First-principles data

formula	space group	functional	result
Y2SiO4(CO3)	P-1	DFT (r2SCAN)	avg. Bader vol. (Y) 12.2 Å³; avg. Bader vol. (Si) 2.8 Å³; avg. Bader vol. (C) 2.7 Å³; avg. Bader vol. (O) 13.7 Å³
Ba8Bi5Sb	I-4	r²SCAN+rVV10	Drude plasma frequency 1.55 eV; root mean square (RMS) electron velocity on the Fermi surface 1.85 ×10⁵ m/s; figure of merit ρ0λ 44.7 ×10⁻¹⁶ Ω m²
C5H2AgN5	Pna21	r²SCAN+rVV10	1s-projected electron count per H site in the occupied bands 0.5; occupied H 1s band center relative to the valence band maximum -8.11 eV
TaCuSi	Imma	DFT (r2SCAN)	real permittivity ε′ at 633 nm 6.3; imaginary permittivity ε″ at 633 nm 23
Sc5PdAl4	P4/mmm	DFT (r2SCAN)	Drude plasma frequency 3.24 eV; root mean square (RMS) electron velocity on the Fermi surface 4.41 ×10⁵ m/s; figure of merit ρ0λ 21.7 ×10⁻¹⁶ Ω m²; lowest Drude plasma frequency 2.36 eV; largest intraband plasma frequency 3.60 eV; resistivity scaling figure of merit ρλ for the best axis 17.8 ×10⁻¹⁶ Ω m²
Sc3Pt2Ga9	Immm	DFT (r2SCAN)	interband ε2 averaged over 800–2500 nm 29
Ca4BiTe2I	I4/mmm	r²SCAN+rVV10	average electron effective mass 0.36 m₀
RbTbIn2I6	R3	r²SCAN+rVV10	average electron effective mass 3.10 m₀
EuAl2Te4	P4/nbm	hybrid DFT (HSE06)	calculated smallest direct band-gap energy Eg,dir 1.96 eV
MgFe4(PO4)4	P-1	r²SCAN+U	pressure coefficient of the band gap dE_g/dP 22.0 meV/GPa; calculated volumetric deformation potential of the energy gap -0.75 eV; calculated direct-gap volume deformation potential aV -0.70 eV; d ln μ/d ln V of the magnetic moment μ 0.01; bulk modulus B 33.9 GPa
Ba2TaS4	I4/mmm	r²SCAN+rVV10	d ln μ/d ln V of the magnetic moment μ 1.27; bulk modulus B 70.8 GPa
sodium disilicate	P21/c	DFT (r2SCAN)	electron density-of-states effective mass 0.50 m₀; effective density of states in the conduction band at 300 K 8.9e+18 per cm³; spacing of the two lowest CBs 1.03 eV; valence-band hole effective mass 11 m₀; m*_DOS,h 21 m₀; effective density of states in the valence band at 300 K 2.3e+21 per cm³
Na4RaSb2	R-3m	r²SCAN+rVV10	electron density-of-states effective mass 0.13 m₀; effective density of states in the conduction band at 300 K 1.2e+18 per cm³; spacing of the two lowest CBs 1.27 eV; valence-band hole effective mass 0.94 m₀; m*_DOS,h 2.7 m₀; effective density of states in the valence band at 300 K 1.1e+20 per cm³
Rb2CeNi3S6	Fmmm	DFT (r2SCAN)	energy above the ground-state hull 4 meV/atom; cohesive energy of the solid 4.28 eV atom⁻¹; ρ_calc 3.95 g/cm3
Cs4P2Se6·4H2O	Pnnm	DFT (r2SCAN)	formation energy per atom -1.03 eV atom⁻¹
NiRh4Pd	P4/mmm	DFT (r2SCAN)	ρλ product along the least favorable axis 7.23 ×10⁻¹⁶ Ω m²; charge-current spin polarization Pj -16 %